Ba4WO7 (100) (C2/c) was studied in r2SCAN (remark: on (100), next to Ba and O), where its EFS(H2 dissociation, adjacent fragments, r²SCAN) equals -0.53 eV.

BaAg2GeS4 (P3_121) was studied in r2SCAN+rVV10 (remark: another defect is cheaper), where its formation energy E_f of the most favorable swap defect between two different elements equals 2.23 eV.

Ni2CuSi (I4/mmm) was studied in r2SCAN, where its formation energy ΔEcp relative to the most competing phases equals 60 meV per atom and its electronic density of states at the Fermi level N(EF) equals 0.54 per eV per atom.

Within HSE06, NaLi2Tl3Cu2In2S10 (C2) is found to have a theoretical energy band gap of 1.17 eV.